DFT (r2SCAN) predicts that HfZrTiNi₂Pd₂As₄ [Pm, No. 6] has a Ni–As nearest-neighbor distance of 2.34 Å, a Pd–As nearest-neighbor distance of 2.51 Å, a Hf–As nearest-neighbor distance of 2.65 Å, a Ti–As nearest-neighbor distance of 2.66 Å and a Zr–As nearest-neighbor distance of 2.70 Å.

DFT (r2SCAN) predicts that Ga₂S₃ [P2₁/c, No. 14] has a Ga–S nearest-neighbor distance of 2.21 Å.

r2SCAN+rVV10 gives ZrSnS3 [P21/m] a Zr–S nearest-neighbor distance of 2.52 Å and a Sn–S nearest-neighbor distance of 2.60 Å.

DFT (r2SCAN) predicts that Y₃Ni₈Al [R3m, No. 160] has a Ni–Ni nearest-neighbor distance of 2.42 Å, a Ni–Al nearest-neighbor distance of 2.72 Å and an Y–Ni nearest-neighbor distance of 2.78 Å.

r2SCAN+rVV10 gives YbBrCl2 [C2/m] an Yb–Cl nearest-neighbor distance of 2.60 Å and an Yb–Br nearest-neighbor distance of 2.76 Å.

r2SCAN+U+rVV10 gives CsBiCuCl₆ [C2, No. 5] a Cu–Cl nearest-neighbor distance of 2.29 Å, a Bi–Cl nearest-neighbor distance of 2.63 Å and a Cs–Cl nearest-neighbor distance of 3.40 Å.

DFT (r2SCAN) gives Hf3NbRu4 [Pmmm] a Nb–Ru nearest-neighbor distance of 2.75 Å and a Hf–Ru nearest-neighbor distance of 2.76 Å.

DFT (r2SCAN) predicts that Sc₄RuCu [P4/mmm, No. 123] has a Sc–Ru nearest-neighbor distance of 2.74 Å and a Sc–Cu nearest-neighbor distance of 2.78 Å.

r2SCAN+rVV10 gives RbMgRhCl₆ [P312, No. 149] a Rh–Cl nearest-neighbor distance of 2.35 Å, a Mg–Cl nearest-neighbor distance of 2.49 Å and a Rb–Cl nearest-neighbor distance of 3.23 Å.

r2SCAN+rVV10 predicts that C₈H₇BrN₄ [Pca2₁, No. 29] has a C–H nearest-neighbor distance of 1.08 Å, a N–N nearest-neighbor distance of 1.31 Å, a C–N nearest-neighbor distance of 1.34 Å, a C–C nearest-neighbor distance of 1.39 Å and a C–Br nearest-neighbor distance of 1.90 Å.

DFT (r2SCAN) predicts that Cu₆ScO₈I [Fm-3m, No. 225] has a Cu–O nearest-neighbor distance of 1.91 Å, a Sc–O nearest-neighbor distance of 2.22 Å and a Cu–I nearest-neighbor distance of 3.22 Å.

DFT (r2SCAN) predicts that Mg₃Ga₂Cr₁₂Se₂₄ [I-4m2, No. 119] has a Ga–Se nearest-neighbor distance of 2.42 Å, a Cr–Se nearest-neighbor distance of 2.48 Å and a Mg–Se nearest-neighbor distance of 2.53 Å.

r2SCAN+rVV10 gives NaTlZrBr₆ [P-31c, No. 163] a Zr–Br nearest-neighbor distance of 2.64 Å, a Na–Br nearest-neighbor distance of 2.91 Å and a Tl–Br nearest-neighbor distance of 3.25 Å.

DFT (r2SCAN) gives Li3MnPdO6 [C2] a Mn–O nearest-neighbor distance of 1.88 Å, a Pd–O nearest-neighbor distance of 1.97 Å and a Li–O nearest-neighbor distance of 2.04 Å.

DFT (r2SCAN) predicts that Ba2InSn6 [P-3m1] has a Sn–Sn nearest-neighbor distance of 3.04 Å, an In–Sn nearest-neighbor distance of 3.15 Å and a Ba–Sn nearest-neighbor distance of 3.65 Å.

r2SCAN+U predicts that BaNiCo₂F₈ [P-1, No. 2] has a Co–F nearest-neighbor distance of 1.94 Å, a Ni–F nearest-neighbor distance of 2.00 Å and a Ba–F nearest-neighbor distance of 2.57 Å.

r2SCAN+rVV10 predicts that C10H24GaN3 [P-1] has a H–C nearest-neighbor distance of 1.09 Å, a N–C nearest-neighbor distance of 1.44 Å and a Ga–C nearest-neighbor distance of 1.99 Å.

DFT (r2SCAN) predicts that Ba₂Pd₆InAl [C2/m, No. 12] has a Pd–Al nearest-neighbor distance of 2.49 Å, a Pd–In nearest-neighbor distance of 2.68 Å and a Ba–Pd nearest-neighbor distance of 3.28 Å.

DFT (r2SCAN) gives Sr3Pd6Sn2 [Im-3m] a Pd–Sn nearest-neighbor distance of 2.71 Å and a Sr–Pd nearest-neighbor distance of 3.15 Å.

DFT (r2SCAN) predicts that ScIrZn [Cmcm, No. 63] has an Ir–Zn nearest-neighbor distance of 2.59 Å and a Sc–Ir nearest-neighbor distance of 2.74 Å.

DFT (r2SCAN) predicts that Ba₂Pt₄Ga₃Sn [P-4m2, No. 115] has a Pt–Ga nearest-neighbor distance of 2.58 Å, a Pt–Sn nearest-neighbor distance of 2.68 Å and a Ba–Pt nearest-neighbor distance of 3.38 Å.

DFT (r2SCAN) gives ScSn [Cmcm] a Sc–Sn nearest-neighbor distance of 2.93 Å.

r2SCAN+rVV10 gives Cs₂GeSiTe₄ [Fddd, No. 70] a Si–Te nearest-neighbor distance of 2.53 Å, a Ge–Te nearest-neighbor distance of 2.83 Å and a Cs–Te nearest-neighbor distance of 3.87 Å.

DFT (r2SCAN) predicts that Mg₆NiAg₂ [P-62m, No. 189] has a Mg–Ni nearest-neighbor distance of 2.58 Å and a Mg–Ag nearest-neighbor distance of 2.90 Å.